First-principles data

CeNiMg [P-62m] was studied in SevenNet-l3i5 (machine-learned potential), where its formation energy from the elements equals -0.24 eV/atom.

Pt4Rh5 [I4/mmm, tetragonal] (uniaxial [110] strain of -0.75%) was studied in DFT-PBEsol, where its average volume per atom equals 14.1 A^3/atom.